1. P-3m1 La2O3(0001) on Amm2 BaTiO3(100): r2SCAN+rVV10 work per unit area to separate the interface into two free surfaces 1.65 J m⁻², shortest nearest-neighbour distance across the interface 1.91 angstrom, interface dipole -1.40 eV
2. cubic Au(100) grown on tetragonal SnO2(110): r2SCAN+rVV10 shortest nearest-neighbour distance across the interface 2.19 angstrom, interface dipole -1.05 eV